Computed values

## elementary step CH3C(C)C(CH)O* + * → CH3C(C)CO* + CH* on Ru(0001)
r2SCAN+rVV10//rev-vdW-DF2 results
remark: not checked against measurements
reaction energy (each species adsorbed separately): -0.74 eV

## Ni [Fm-3m], Cl–vacancy complex, ferromagnetic, equilibrium vacancy concentration, p(Cl2) = 1 bar, assuming no compound formation
PBEsol on rescaled RPBE geometries results
remark: not checked against measurements
log10 of the solubility in Cl atoms per host atom (100 °C): -31.0
log10 of the solubility in Cl atoms per host atom (400 °C): -18.4
log10 of the solubility in Cl atoms per host atom (800 °C): -12.5